{"compound": "stannite Cu2ZnSiS4", "space_group": "I-42m", "method": "LDA", "E_f [eV/atom]": -0.7}